First-principles data

r2SCAN predicts that the P interstitial in Ni$_{2}$Al$_{3}$ (P$\bar{3}$m1) (alternative low-energy site, P kicks out a host Al atom and occupies its site, coordinated by 5 Ni and 4 Al, 0.19 Å from the nearest ideal Al position, with host Al displaced off-lattice) has a vibrational energy ħω of P in the fixed host (lowest of three modes) of 22 meV, a vibrational energy ħω of P in the fixed host (middle of three modes) of 34 meV and a vibrational energy ħω of P in the fixed host (highest of three modes) of 38 meV.
r2SCAN predicts that a Zn atom (bonded to 4 O; 2.54 Å from the defect) at interstitial H (charge +1; as a hydroxyl; nearest metals In at 2.4 Å, Zn at 2.5 Å, Zn at 2.6 Å, In at 2.6 Å and In at 2.6 Å) in amorphous In-Ga-Zn oxide (In:Ga:Zn = 3:1:1) (remark: such values missed their lab check; a learned potential made the glass) has a quadrupole coupling C_Q of ⁶⁷Zn of 24.6 MHz and a field-gradient asymmetry η of 0.80.